Within PET-MAD-S 1.6 (machine-learned potential), Fr2BiP2 (Fmmm) is found to have a volume per atom of 43.5 Å3/atom.